r²SCAN run on La₂Ir₂Ga (#15) finished: σ_abs/V for a small spherical nanoparticle in water at λ = 400–700 nm = 13 μm²/μm³, σ_abs/V for a small spherical nanoparticle in water at λ = 700–1350 nm = 4.8 μm²/μm³
r²SCAN run on Sr₃Rh₄Ge₄ (#217) finished: σ_abs/V for a small spherical nanoparticle in water at λ = 400–700 nm = 21 μm²/μm³, σ_abs/V for a small spherical nanoparticle in water at λ = 700–1350 nm = 7.9 μm²/μm³
r²SCAN+rVV10 run on CaLaY₂Bi₄ (#10) finished: σ_abs/V for a small spherical nanoparticle in water at λ = 400–700 nm = 13 μm²/μm³, σ_abs/V for a small spherical nanoparticle in water at λ = 700–1350 nm = 8.7 μm²/μm³
r²SCAN run on Pd₆Pt₂Al (#12) finished: σ_abs/V for a small spherical nanoparticle in water at λ = 400–700 nm = 17 μm²/μm³, σ_abs/V for a small spherical nanoparticle in water at λ = 700–1350 nm = 3.4 μm²/μm³